{"compound": "AgCuHgGeTe4", "space_group": "I-4", "method": "HSE", "remark": "doubtful: the gap is so narrow that the bands may be inverted", "electron effective mass [m_e]": 0.03}
{"compound": "tetragonal BeAgAuSiS₄", "space_group": "#82", "method": "EV93", "electron effective mass [m_e]": 0.28}
{"compound": "trigonal RbAgSiF₆", "space_group": "#149", "method": "GGA-PBEsol", "electron effective mass [m_e]": 0.67}
{"compound": "Cs₂AgBiCl₆ double perovskite", "method": "r²SCAN", "electron effective mass [m_e]": 0.38}
{"compound": "CsK2Tl3I6", "space_group": "Cm", "method": "r²SCAN", "electron effective mass [m_e]": 0.40}
{"compound": "tetragonal B₂PN", "space_group": "#115", "method": "LDA (VWN)", "electron effective mass [m_e]": 0.28}
{"compound": "tetragonal NaCaP", "space_group": "#129", "method": "AK13", "electron effective mass [m_e]": 1.25}
{"compound": "LuInGa2N4", "space_group": "I-4", "method": "GGA-PBEsol", "electron effective mass [m_e]": 0.19}